{"formula": "indium-doped wurtzite AlN (33.3% of cation sites)", "case": "(0001) film, εxx = εyy = -3%, single SQS cell (Al32In16N48)", "xc": "DFT-PBEsol", "remark": "not checked against measurements", "c-axis longitudinal speed of sound under open-circuit conditions [km/s]": 8.74}
{"formula": "2H-AlN", "case": "Ir_Al, defects of charge +2 at 1 × 10²⁰ cm⁻³, no scattering by free electrons or holes", "xc": "r²SCAN + T-matrix and Boltzmann transport", "remark": "this method missed its lab check on dopants that give free carriers; the defect's scattering is probably a little low", "average phonon-defect scattering rate at 2 THz [ns⁻¹]": 73, "average phonon-defect scattering rate at 3 THz [ns⁻¹]": 270, "average phonon-defect scattering rate at 4 THz [ns⁻¹]": 230, "average phonon-defect scattering rate at 6 THz [ns⁻¹]": 74, "average phonon-defect scattering rate at 8 THz [ns⁻¹]": 110, "average phonon-defect scattering rate at 12 THz [ns⁻¹]": 140}
{"formula": "CH3NH* dissociation to CH2NH* + H* on the RhAl(110) surface exposing both Al and Rh", "xc": "harmonic transition-state theory on optB88-vdW//rev-vdW-DF2", "remark": "the same calculation in rev-vdW-DF2 missed its lab check on barriers", "log₁₀ of the forward rate constant kf (s⁻¹) at 200 °C": 4.5, "log₁₀ of the forward rate constant kf (s⁻¹) at 300 °C": 5.9, "log₁₀ of the forward rate constant kf (s⁻¹) at 400 °C": 6.9, "log₁₀(k_−1/s⁻¹), reverse step, per site with θ = 1 for each reacting adsorbate, T = 300 °C": 7.2}
{"formula": "Ta2N", "sg": "P-31m, No. 162", "case": "Si diffusion via vacancies, replacing tantalum, with a tantalum-site vacancy as its partner", "xc": "HSE06 on r²SCAN geometries", "remark": "not checked against measurements; a hybrid on so coarse a k-mesh is unreliable in a metal; activation energies built on it missed their lab check", "migration barrier in all three dimensions [eV]": 3.80, "energy of the highest solute–vacancy exchange transition state above the lowest-energy solute–vacancy pair [eV]": 3.80}
{"formula": "*CF2C(O)CHC(CF3)O → *CF3CCHC(CF2)O + *O on theta-CuAl2(001) (Al-terminated)", "xc": "r²SCAN+rVV10//rev-vdW-DF2", "remark": "not checked against measurements", "surface reaction energy ΔE, each adsorbate in its own cell [eV]": -1.54}
{"formula": "α-GeTe", "sg": "R3m", "case": "interstitial Na, in the growth that favours it most, with chemical potentials relative to the elements of -1.84 eV for Na", "xc": "r²SCAN+rVV10 with HSE06 band edges", "remark": "a lower state may be missing; not checked against measurements", "defect formation energy ΔHD,q (q = +1, EF = EV) [eV]": 1.77, "energy of defect formation with the Fermi level at the gap centre [eV]": 2.13}
{"formula": "reaction Ru(CO)2(PH3)(g) + e⁻ → Ru(CO)2⁺(g) + PH3(g) + 2e⁻", "xc": "PBE0-D3(BJ)//ωB97X-D3(BJ)", "remark": "not checked against measurements", "thermodynamic energy threshold E_thr at 0 K [eV]": 8.90}
{"formula": "Ge(100)-(2×1) surface made up of H–Ge–Ge–OH dimers with all OH groups on one side of the row", "case": "band of the antisymmetric C-H stretch of CH3 bonded to N (the 2nd highest in wavenumber of 3 such; one mode per cell) at the reacting site after the step O-H* + Hf(NEtMe)4 → O-Hf(NEtMe)3* + HNEtMe, A_cell = 1.3 nm²", "xc": "DFT-PBEsol", "remark": "not checked against measurements; the product may have lower forms; rough, from few k-points", "total in-plane IR intensity per cell (both components added) [km/mol]": 25}